Computed values

formula	symmetry	system	theory	remark	result
single Mg adatom on the Ag(100) surface	-	-	r2SCAN+rVV10	-	shortest adatom–Ag bond length at the global-minimum site 2.73 angstrom; adatom z coordinate at its ground-state site, with the clean surface's topmost atom at z = 0 1.81 angstrom; Bader charge in the ground-state adsorption site 1.09 e; adatom spin moment magnitude (Hirshfeld) at the preferred adsorption site 0.00 Bohr magnetons
hydroxylated hexagonal La2O3(0001), with 10.0 OH per nm²	-	band of the antisymmetric La-O stretch of O bonded to Hf and three La (one mode per cell) at the reacting site after the step O-HfCl3* + H2O → O-HfCl2(OH)* + HCl (earlier: HfCl4 binds at O-H and loses Cl as HCl), 1.2 nm² cell	rev-vdW-DF2	not checked against measurements; one of several forms of this termination; the product may have lower forms; less sure, as it couples to atoms that were held	IIR per cell (E ⊥ surface) 0.0 km/mol
hydrogen loss from adsorbed CH3CH2OH (CH3CH2OH* → CH2CH2OH* + H*) on the Rh(111) slab carrying 1.9 preadsorbed C5H4Me groups per nm²	-	1.57 nm² of surface per periodic cell	optB88-vdW//rev-vdW-DF2	not checked against measurements	reaction energy E_rxn, non-interacting separate adsorbates 0.10 eV
cubic ordered Mg0.125Zn0.875Se	F-43m, No. 216	point defect Er_Mg, atomically ordered alloy, growth limit most favourable to defect formation, erbium and magnesium chemical potentials of -2.82 and -1.24 eV, respectively, measured from the elements	r2SCAN with HSE06 band edges	the guest's 4f shell is frozen; not checked against measurements	formation energy at the VBM for charge state +1 -0.39 eV; formation energy at the VBM for charge state -1 5.22 eV; formation energy for EF in the middle of the band gap 0.86 eV